DFT results

Within PBEsol, In₂NiCo in P4/mmm is found to have a lowest zone-centre optic mode frequency (negative when imaginary) of 114.0 1/cm. MoTiN₂ in R3̄m was studied in PBEsol, where its cell volume per atom equals 9.6 Å^3/atom. IrRuEu₂Ge₂ in Pmc2₁ was studied in PBE+U, where its length of lattice vector a equals 4.514 Å, its b equals 7.165 Å and its cell length c equals 7.572 Å. Experiment gives unstrained AlAs (zinc blende, F-43m) an electron mass of 0.71 m_e (density-of-states). zinc-blende AlAs in F4̄3m (+1.6% biaxial strain in the (110) plane) was studied in RPBE, where its me* equals 0.10 m0.